{"compound": "GeSc2Se2Te2", "space_group": "Imm2", "method": "DFT (LDA)", "ΔH_f [eV/atom]": -1.0}
{"compound": "TaNbP2O10", "space_group": "P4mm", "method": "DFT-r2SCAN", "electron band mass [m₀]": 1.65}
{"compound": "CuInO2 (11-20) surface", "space_group": "P3m1", "system": "t_film = 6.9 Å", "method": "DFT-PBEsol", "remark": "doubtful: the gap is so narrow that the bands may be crossed or inverted", "calculated energy band gap [eV]": 0.0}
{"compound": "beta-Si3N4", "space_group": "P63/m", "system": "(0001) surface, 4.4 Å film", "method": "HSE06@PBE", "calculated energy band gap [eV]": 2.6, "experiment": "bulk Si3N4 (amorphous): band gap 5.0 eV (approximate value)"}
{"compound": "VW2N3 (010) surface", "space_group": "Amm2", "system": "t_film = 4.3 Å", "method": "r2SCAN+SOC", "remark": "doubtful: it includes the strain energy of another functional's geometry", "surface formation energy [J m⁻²]": 2.6}
{"compound": "NbAl", "space_group": "P-6m2", "method": "rSCAN", "density of states within about 0.2 eV of the Fermi energy [states/eV per atom]": 0.577, "mean magnitude of the group velocity on the Fermi surface [10⁵ m/s]": 5.292}
{"compound": "4H-Ge (0001) surface", "system": "20.0 Å layer with hydrogen surface passivation", "method": "rev-vdW-DF2", "work function [eV]": 4.4}
{"compound": "Ga5PAs2Sb2", "space_group": "Imm2", "system": "Pb substituting for Ga (next to 1 As and 3 Sb), 10% Pb", "method": "DFT-PBEsol", "calculated occupied-unoccupied gap [eV]": 0.000}
{"compound": "beta-BaCu2S2 (100) surface", "system": "t_film = 3.9 Å", "method": "rSCAN", "calculated energy band gap [eV]": 0.6, "experiment": "bulk BaCu2S2 (phase not stated): band gap 2.3 eV"}
{"compound": "CdHfRe2Fe2", "space_group": "Pm", "method": "MACE-MPA-0 (machine-learned potential)", "elastic Debye temperature θ_D [K]": 289.1}
{"compound": "RuNi3 (100) surface", "space_group": "Pmmn", "system": "t_film = 6.2 Å", "method": "DFT-PBEsol", "surface formation energy [J m⁻²]": 2.4}
{"compound": "Ag5PS4I2", "space_group": "Amm2", "method": "DFT-r2SCAN", "volume per atom [Å^3/atom]": 24}
{"compound": "HfZrC2", "space_group": "R-3m", "system": "(10-10) surface, 5.7 Å film", "method": "DFT-PBEsol", "surface formation energy [J m⁻²]": 4.0}
{"compound": "B2 AuZn", "space_group": "Pm-3m", "system": "In substituting for Au, 25% In", "method": "PW91", "density of states within about 0.4 eV of the Fermi energy [states/eV per atom]": 0.268}
{"compound": "TiSn2S6", "space_group": "C2/m", "system": "sheet, 1 layer", "method": "DFT (LDA)", "directional harmonic mean hole mass ⟨1/m_h*⟩⁻¹ [m₀]": 0.271}
{"compound": "ScGeSbTe4", "system": "neutral Te_Sb center in a sheet, 28-atom cell, chemical potentials of the pure elements", "method": "vdW-DF", "remark": "doubtful: it includes the strain energy of another functional's geometry", "formation enthalpy [eV]": -0.4}